BC8 carbon(001) surface, 4.5-Å-thick slab passivated with hydrogen | GGA-PBEsol | theoretical smallest direct gap 2.817 eV; vs experiment: bulk C (diamond, Fd-3m): smallest direct gap 7.4 eV (single crystal, 300 K, type IIa, optical)
Pd₂BiSb(112̄0) surface (space group P6̄m2), 10.5 Å thick film | r2SCAN+rVV10 | density of states within about 0.2 eV of the Fermi level 0.479 states/eV per atom